DFT results

layer of Pd3In on the (111) face of rhodium (strain +1.5%, temperature 170 °C) by our DFT code (PBE) → energy of the most favorable exchange with the second layer 0.59 eV, M–CO stretching frequency of atop CO 426 cm^-1, temperature for thermal desorption 406 K, CO surface coverage 0.50 ML
2 µm silicon layer with tellurium impurities and a doping concentration of 8×10^15 cm^-3 by drift-diffusion with capture rates from HSE06-corrected PBE levels and PBE couplings → log10 of the dark current per unit area -19.2 A/cm²
HgTh(AsO4)2 (space group I-4), (100) surface by HSE06, with the vacuum from r2SCAN+rVV10 → HSE06 ionization potential 8.40 eV, E_vac − E_C (HSE06) 4.49 eV
USn2Sb (space group P4/mmm) by r2SCAN → mean atomic volume 26 Å³ per atom
AlN, doped with 10^16 cm⁻³ Mg, grown at 1100 °C with anion share 1 by HSE (33% exact exchange) → acceptor binding energy 0.908 eV
rosiaite (lead metaantimonate) by a calculation of effective masses (r2SCAN on HSE06+D3's structure, without spin-orbit coupling) → effective hole mass m_h* along the direction of smallest mass 0.51 mₑ, largest principal effective mass of holes 0.91 mₑ, VB1–VB2 splitting at the VBM 1.69 eV, minimum energy separation to the next conduction band for states near the CBM 2.79 eV, smallest energy separation to the next band among states near the valence band maximum 1.51 eV
SnSe doped to 10^19.04 cm⁻³ with silver and grown at 300 °C with the anion chemical potential a fraction 1 of the way from the anion-poor to the anion-rich limit by VASP (PBEsol) → log10 hole carrier concentration (cm-3) 19.56, acceptor binding energy 0.00487 eV, log10 of the number of compensating elementary charges per cm³ 13.38, dopant chemical potential relative to saturation -0.0129 eV
Cu on Pd(100) at −2% strain, at 284 K and 0.001 ML/s by VASP (PBE) → diffusion barrier on the terrace 0.631 eV, total barrier for downward step crossing 0.490 eV, log10 of the island density in cm⁻² 12.85, share of the seed surface remaining bare after 1 ML of growth 1.21 %, atoms exchanged into the seed 0.0 %
LaRh2In (space group Fm-3m) by PBE → total magnetic moment per atom 0.0 μ_B/atom
magnesium indium selenide (space group I-4) by HSE06 → computed band gap E_g 2.3 eV
Ba3PbNd8Pd4O20 (space group P1) by r2SCAN → E_f -2.8 eV/atom
LaMgAlS4 (space group Ama2) by PBEsol → mean atomic volume 22 Å³ per atom